Computed values

amorphous HfO2 with 6.7 OH/nm², (cyclopentadienyl)tris(dimethylamido)zirconium adsorbed on a full inhibitor layer of (dimethylamino)trimethylsilane (bound by SiMe3(NMe2) + H* → SiC3H9* + C2H7N; 2.5 per nm²), less one molecule per cell,, 1.19 nm² cell, gas at 10 Pa by transition-state theory on HSE06-D3(BJ)//r²SCAN+rVV10 (remark: not checked against measurements; one patch of a glass that a learned potential made; with estimated vibrations) -> log10 of the equilibrium fractional coverage by the intact molecule, ignoring reactions (250 °C) -3.3
bare tungsten(110), reaction Hf(NMe2)4 → C8H23HfN4* + H* (by C-H scission; Hf(NMe2)4 = tetrakis(dimethylamido)hafnium) at a full inhibitor layer of pinacolborane (bound by HBpin → BC6H12O2* + ½ H2; 2.7 per nm²), less one molecule per cell,, 1.48 nm² cell by r²SCAN+rVV10 (remark: not checked against measurements) -> transition-state energy (relative to the separated reactants) -0.53 eV, activation barrier (from the adsorbed state) 0.64 eV, shift of the transition-state energy by the inhibitor (inhibited less uninhibited surface, each at its best site) 3.09 eV
pristine (100) surface of TiN, reaction RuO4 → RuO3* + O* at a full inhibitor layer of acetic acid (bound by AcOH → C2H3O2* + ½ H2; 5.6 per nm²), less one molecule per cell,, 1.78 nm² cell by r²SCAN+rVV10 (remark: an unconfirmed saddle; its electronic state is in doubt) -> Bader charge of the reacting Ti atom at the transition state 2.03 e, Bader charge of the reacting Ru atom at the transition state 1.79 e, Bader charge of the reacting O atom at the transition state -0.95 e
amorphous SiO2 with 4.1 OH per nm², MoCl5 adsorbed on a full inhibitor layer of (dimethylamino)dimethyl(3,3,3-trifluoropropyl)silane (bound by SiMe2(C2H4CF3)(NMe2) + H* → SiC5H10F3* + C2H7N; 2.1 per nm²), less one molecule per cell,, 1.45 nm² cell, gas at 10 Pa by transition-state theory on HSE06-D3(BJ)//r²SCAN+rVV10 (remark: not checked against measurements; one patch of a glass that a learned potential made; the slab has a lower form; with estimated vibrations) -> log10 of the equilibrium fractional coverage by the intact molecule, ignoring reactions (400 °C) -6.5
bare ruthenium(0001), (cyclopentadienyl)tris(dimethylamido)hafnium adsorbed on a full inhibitor layer of octylphosphonic acid (bound by OctPO3H2 → PC8H18O3* + ½ H2; 5.7 per nm²), less one molecule per cell,, 1.57 nm² cell by transition-state theory on r²SCAN+rVV10 (remark: not checked against measurements; the reference layer relaxed to a lower form; with estimated vibrations) -> log10 of the rate constant of molecular desorption in s⁻¹ (150 °C) 11.6